Simulation summary

Task: estimate the PET-OMat-S (machine-learned potential) result for HgZn<sub>2</sub>O<sub>3</sub> (space group #43).
Answer: average volume per atom 14.1 A^3/atom

Q: What does SevenNet-l3i5 (machine-learned potential) give for a substitutional copper impurity at the rhodium site in MnRhP (space group #157) (1 out of 9)?
A: The energy of substitution is 0.75 eV.

Task: estimate the HSE06 result for a neutral interstitial nitrogen atom in Zr<sub>3</sub>Pt<sub>2</sub>PdZn<sub>3</sub> (space group #157) (periodic cell with 27 atoms).
Answer: near-Fermi-level density of states (DOS, window half-width ≈ 0.4 eV) 0.470 states/eV per atom

Q: What does DD-r2SCANH give for As substituting for P in PH4I (space group P4/nmm) (1 in 8)?
A: The computed largest E<sub>g</sub> near the Fermi energy is 5.773 eV and the computed occupied-unoccupied gap is 5.773 eV.

Q: What does HSE06 give for the BaLaNiRuO<sub>6</sub> (100) surface (space group #82) (8.3 Å slab)?
A: The E<sub>surf</sub> is 1.07 J/m^2.

Task: estimate the r2SCAN result for the GdHg (110) surface (space group #221) (10.4 Å slab).
Answer: near-Fermi-level density of states (DOS, window half-width ≈ 0.2 eV) 0.893 states/eV per atom, degree of spin polarisation around E<sub>F</sub> 15.90 % and largest local magnetic moment (spin contribution) 7.500 μ_B

Q: What does r2SCAN+D3(BJ) give for an atomically thin sheet of Sn<sub>2</sub>S<sub>3</sub>Se (space group #8) (number of layers: 1)?
A: The cleavage energy is 0.28 J/m^2.

Q: What does HSE06+D3(BJ) give for an atomically thin sheet of Ta<sub>2</sub>WMo<sub>2</sub>S<sub>10</sub> (space group #8) (2-layer slab)?
A: The computed VBM–CBM gap is 0.00 eV.